fluorinated (010) face of β-phase Ga₂O₃ in a rearranged configuration with both terminal and bridging F atoms, after adsorbing 5.8 molecules of HF per square nanometer, reaction HF(g) → HF(surface, split or whole), surface unit cell of 1.37 nm²; RPBE//r2SCAN+rVV10 (remark: not checked against measurements; a rebuilt layer, which a real surface needn't reach); average reaction energy from zero to this coverage: -0.65 eV; average reaction energy from 4.4 per nm² to this coverage: -0.98 eV
Si₀.₅Ge₀.₅(100)-(2×1) with one H on each dimer atom, after exchanging 1.6 H per nm² for Br, reaction H(surface) + 1/2 Br2(g) → Br(surface) + 1/2 H2(g), surface unit cell of 1.23 nm²; r2SCAN+rVV10 (remark: this method missed its lab check on metals; one random arrangement of the alloy); average reaction energy from zero to this coverage: -1.45 eV
Si(111), with one H on each top Si atom, after replacing 5.2 H per nm² by Cl, reaction H(surface) + 1/2 Cl2(g) → Cl(surface) + 1/2 H2(g), 1.15 nm² cell; rev-vdW-DF2//r2SCAN+rVV10 (remark: r2SCAN+rVV10 missed its lab check on metals); average reaction energy from zero to this coverage: -1.70 eV
initially bare (101̄0) surface of AlN after replacing 3.2 N per nm² with 3 F each, reaction N(surface) + 3/2 F2(g) → 3 F(surface) + 1/2 N2(g), surface unit cell of 0.93 nm²; HSE06//r2SCAN+rVV10 (remark: not checked against measurements); average reaction energy from zero to this coverage: -13.33 eV
initially bare NiAl(110), after adsorbing 8.7 I per nm², reaction I(g) → I(surface), 0.92 nm² cell; RPBE//r2SCAN+rVV10 (remark: r2SCAN+rVV10 missed its lab check; a rebuilt layer, which a real surface needn't reach); average reaction energy from zero to this coverage: -1.76 eV
aluminum (111) surface, bare before adsorption, with 10.9 × 10¹⁴ S atoms/cm² adsorbed, reaction H2S(g) → S(surface) + H2(g), surface unit cell of 0.83 nm²; RPBE//r2SCAN+rVV10 (remark: r2SCAN+rVV10 missed its lab check; a rebuilt layer, which a real surface needn't reach); average reaction energy from zero to this coverage: -1.29 eV
initially clean α-Al₂O₃(0001) surface after adsorption of 15.3 HCl molecules per nm², reaction HCl(g) → HCl(surface, split or whole), surface unit cell of 1.37 nm²; HSE06//r2SCAN+rVV10 (remark: not checked against measurements; a rebuilt layer, which a real surface needn't reach); average reaction energy from zero to this coverage: -0.51 eV; average reaction energy from 10.2 per nm² to this coverage: 0.54 eV
initially bare (100) surface of MgO after replacing 2.8 O per nm² with 2 F each, reaction O(surface) + F2(g) → 2 F(surface) + 1/2 O2(g), surface unit cell of 1.41 nm²; r2SCAN+rVV10 (remark: not checked against measurements; a rebuilt layer, which a real surface needn't reach); average reaction energy from zero to this coverage: -5.34 eV
β-Si₃N₄(0001) with 6.0 OH per nm² and 6.0 NH per nm², after exchanging 2.0 OH per nm² for Cl, reaction OH(surface) + 1/2 Cl2(g) → Cl(surface) + 1/2 O2(g) + 1/2 H2(g), surface unit cell of 1.50 nm²; RPBE//r2SCAN+rVV10 (remark: not checked against measurements; the starting surface has a lower form); average reaction energy from zero to this coverage: 1.69 eV
single-layer MoS₂ sheet with 8.6 sulfur atoms removed per square nanometer and 2 O put in place of each, reaction S(surface) + O2(g) → 2 O(surface) + 1/2 S2(g), surface unit cell of 1.40 nm²; rev-vdW-DF2//r2SCAN+rVV10 (remark: not checked against measurements; a rebuilt layer, which a real surface needn't reach); average reaction energy from zero to this coverage: -1.67 eV
restructured bare (001) surface of monoclinic HfO₂ following uptake of 8.5 HF per nm², reaction HF(g) → HF(surface, split or whole), surface unit cell of 1.05 nm²; r2SCAN+rVV10 (remark: not checked against measurements; a rebuilt layer, which a real surface needn't reach); average reaction energy from zero to this coverage: -2.02 eV; average reaction energy from 5.7 per nm² to this coverage: -1.50 eV
hydroxylated wurtzite ZnO(0001) carrying 5.6 μ-OH per nm², after 0.9 HCl per nm² were adsorbed, reaction HCl(g) → HCl(surface, split or whole), surface unit cell of 1.08 nm²; RPA@PBEsol//r2SCAN+rVV10 (remark: not checked against measurements; a rebuilt layer, which a real surface needn't reach; the polar slab has an unscreened field); average reaction energy from zero to this coverage: -2.18 eV
initially bare Pt(111), after adsorbing 15.0 O per nm², reaction O(g) → O(surface), 0.80 nm² cell; rev-vdW-DF2//r2SCAN+rVV10 (remark: r2SCAN+rVV10 missed its lab check; a rebuilt layer, which a real surface needn't reach; r2SCAN+rVV10's magnetism here may be an artefact); average reaction energy from zero to this coverage: -3.93 eV
silver (100) surface, bare before adsorption, with 0.8 × 10¹⁴ Br atoms/cm² adsorbed, reaction HBr(g) → Br(surface) + 1/2 H2(g), surface unit cell of 1.33 nm²; RPBE//r2SCAN+rVV10 (remark: r2SCAN+rVV10 missed its lab check); average reaction energy from zero to this coverage: -0.81 eV
rearranged model of F-containing a-SiO₂ with O replaced at an areal density of 2.1 nm⁻² by 2 F per O, reaction O(surface) + 2 HF(g) → 2 F(surface) + H2O(g), surface unit cell of 1.45 nm²; rev-vdW-DF2//r2SCAN+rVV10 (remark: not checked against measurements; one patch of a glass that a learned potential made); average reaction energy from zero to this coverage: -1.02 eV; average reaction energy from 1.4 per nm² to this coverage: -0.81 eV
initially bare Cu(100), after adsorbing 15.8 O per nm², reaction O(g) → O(surface), 1.01 nm² cell; RPBE//r2SCAN+rVV10 (remark: r2SCAN+rVV10 missed its lab check; a rebuilt layer, which a real surface needn't reach; r2SCAN+rVV10's magnetism here may be an artefact); average reaction energy from zero to this coverage: -3.83 eV
tungsten (110) surface, bare before adsorption, with 3.5 × 10¹⁴ O atoms/cm² adsorbed, reaction 1/2 O2(g) → O(surface), surface unit cell of 0.85 nm²; rev-vdW-DF2//r2SCAN+rVV10 (remark: r2SCAN+rVV10 missed its lab check); average reaction energy from zero to this coverage: -4.39 eV; average reaction energy from 1.2 per nm² to this coverage: -4.44 eV
molybdenum (110) surface, bare before adsorption, with 4.8 × 10¹⁴ Cl atoms/cm² adsorbed, reaction HCl(g) → Cl(surface) + 1/2 H2(g), surface unit cell of 0.84 nm²; RPBE//r2SCAN+rVV10 (remark: r2SCAN+rVV10 missed its lab check); average reaction energy from zero to this coverage: -1.61 eV
initially bare C-type (bixbyite) In₂O₃(111) after 2-for-1 substitution of F for O at 0.6 O sites per square nanometer, reaction O(surface) + F2(g) → 2 F(surface) + 1/2 O2(g), surface unit cell of 1.78 nm²; rev-vdW-DF2//r2SCAN+rVV10 (remark: not checked against measurements); average reaction energy from zero to this coverage: -4.99 eV
Cl adsorbed on clean cubic TaN(100), coverage 1.3 nm⁻², reaction HCl(g) → Cl(surface) + 1/2 H2(g), surface unit cell of 0.77 nm²; RPBE//r2SCAN+rVV10 (remark: not checked against measurements; the starting surface has a lower form); average reaction energy from zero to this coverage: -1.61 eV
initially bare Ni(100), after adsorbing 4.2 H per nm², reaction 1/2 H2(g) → H(surface), 0.96 nm² cell; RPBE//r2SCAN+rVV10 (remark: r2SCAN+rVV10 missed its lab check; a rebuilt layer, which a real surface needn't reach; its electronic state is in doubt); average reaction energy from zero to this coverage: -0.44 eV; average reaction energy from 1.0 per nm² to this coverage: -0.47 eV
ruthenium (0001) surface, bare before adsorption, with 15.9 × 10¹⁴ Cl atoms/cm² adsorbed, reaction Cl(g) → Cl(surface), surface unit cell of 0.76 nm²; RPBE//r2SCAN+rVV10 (remark: r2SCAN+rVV10 missed its lab check; a rebuilt layer, which a real surface needn't reach); average reaction energy from zero to this coverage: -2.17 eV
hydroxylated monoclinic ZrO₂(1̄11), with 4.5 bridging OH per nm², after replacing 4.5 OH per nm² by F, reaction OH(surface) + 1/2 F2(g) → F(surface) + 1/2 O2(g) + 1/2 H2(g), surface unit cell of 1.33 nm²; HSE06//r2SCAN+rVV10 (remark: not checked against measurements); average reaction energy from zero to this coverage: -0.79 eV
Br-substituted a-InGaZnO₄ (initially bare, 1.7 O nm⁻² replaced, 2 Br for each), reaction O(surface) + 2 HBr(g) → 2 Br(surface) + H2O(g), surface unit cell of 1.16 nm²; RPBE//r2SCAN+rVV10 (remark: not checked against measurements; one patch of a glass that a learned potential made); average reaction energy from zero to this coverage: -2.35 eV; average reaction energy from 0.9 per nm² to this coverage: -2.13 eV
rearranged hydroxylated hexagonal La₂O₃(0001) surface with OH groups, after substitution of Cl for 0.8 OH per nm², reaction OH(surface) + HCl(g) → Cl(surface) + H2O(g), surface unit cell of 1.20 nm²; HSE06//r2SCAN+rVV10 (remark: not checked against measurements); average reaction energy from zero to this coverage: -1.39 eV
RuAl(110) + 12.0 H/nm² (adsorbed on the bare surface), reaction H(g) → H(surface), surface unit cell of 1.00 nm²; RPBE//r2SCAN+rVV10 (remark: r2SCAN+rVV10 missed its lab check; r2SCAN+rVV10's magnetism here may be an artefact); average reaction energy from zero to this coverage: -2.74 eV
reorganized amorphous Ta₂O₅ surface with OH termination after HF adsorption to a coverage of 6.3 nm⁻², reaction HF(g) → HF(surface, split or whole), surface unit cell of 1.27 nm²; RPBE//r2SCAN+rVV10 (remark: not checked against measurements; a rebuilt layer, which a real surface needn't reach; one patch of a glass that a learned potential made); average reaction energy from zero to this coverage: -0.81 eV; average reaction energy from 4.7 per nm² to this coverage: -0.72 eV
TiN(100) + 16.8 O/nm² (adsorbed on the bare surface), reaction O(g) → O(surface), surface unit cell of 0.71 nm²; RPBE//r2SCAN+rVV10 (remark: not checked against measurements; a rebuilt layer, which a real surface needn't reach; the slab may be too thin); average reaction energy from zero to this coverage: -5.78 eV
initially bare Ge(100), with buckled dimers (p(2×2)), after adsorbing 3.1 F per nm², reaction HF(g) → F(surface) + 1/2 H2(g), 1.28 nm² cell; r2SCAN+rVV10 (remark: this method missed its lab check on metals); average reaction energy from zero to this coverage: -0.97 eV